First-principles data

| Formula | Space group | Functional | Result |
|---|---|---|---|
| Ba₃SiI₂ | Fddd, orthorhombic | r²SCAN+rVV10 | electron mass (along b) 0.40 m_e; electron mass (along a) 0.44 m_e; electron mass (along c) 0.48 m_e |
| Rb₃Zn₂NiF₉ | P3̄m1, trigonal | r²SCAN+U | electron mass (in the ab plane) 4.9 m_e |
| FrAgS | Cmcm | r²SCAN+rVV10 | electron mass (along c) 0.29 m_e; electron mass (along b) 0.29 m_e; electron mass (along a) 0.99 m_e |
| CdCl₂·H₂O | Cmcm, orthorhombic | r²SCAN+rVV10 | electron mass (along c) 0.39 m_e; electron mass (along a) 0.42 m_e; electron mass (along b) 0.43 m_e |
| LiBiNiF₆ | P4₂nm, tetragonal | r²SCAN+U | electron mass (in the ab plane) 33 m_e; electron mass (along c) 4.4 m_e |
| Li₃FeO₄ | P2/c, monoclinic | r²SCAN+U | electron mass (at 11° from [10−1]) 5.3 m_e; electron mass (along b) 6.1 m_e; electron mass (at 10° from [101]) 12 m_e |
| alpha-Co(dca)2 | - | r2SCAN | electron mass (along c) 1.7 m_e; electron mass (along b) 3.2 m_e; electron mass (along a) 4.0 m_e |
| ordered Rb₀.₅Li₁.₅S | C2/m, monoclinic | r2SCAN | electron mass (at 12° from c) 0.34 m_e; electron mass (at 12° from the normal to the bc plane) 0.43 m_e; electron mass (along b) 0.47 m_e |
| CaSn₂Te₃ | Immm, orthorhombic | r²SCAN+rVV10 | electron mass (along b) 0.050 m_e; electron mass (along a) 0.81 m_e; electron mass (along c) 2.3 m_e |
| BaAgCoF₆ | P1, triclinic | r²SCAN+U | electron mass (along a) 36 m_e |
| Ca₂InMoO₆ | C2/m, monoclinic | r²SCAN+U | electron mass (normal to the ab plane) 0.98 m_e; electron mass (along b) 1.1 m_e; electron mass (along a) 1.2 m_e |
| Rb3AcBi2Se6 | C2/m | r²SCAN+rVV10 | electron mass (at 3° from a) 0.50 m_e; electron mass (along b) 0.56 m_e; electron mass (at 3° from the normal to the ab plane) 3.4 m_e |
| ordered Sr₀.₇₅Ca₀.₂₅Br₂ | R3̄m, rhombohedral | r²SCAN+rVV10 | electron mass (in the ab plane) 0.47 m_e; electron mass (along c) 0.60 m_e |
| Rb₃InBr₄ | I4/mmm, tetragonal | r²SCAN+rVV10 | electron mass (in the ab plane) 0.42 m_e; electron mass (along c) 4.5 m_e |
| C12H8AgN3O5 | P-1 | r²SCAN+rVV10 | electron mass (at 28° from [1−1−1]) 1.2 m_e; electron mass (at 21° from [111]) 3.0 m_e |
| AgTeBr | P2₁/m, monoclinic | r²SCAN+rVV10 | electron mass (along b) 0.14 m_e; electron mass (at 13° from c) 0.23 m_e; electron mass (at 13° from the normal to the bc plane) 1.6 m_e |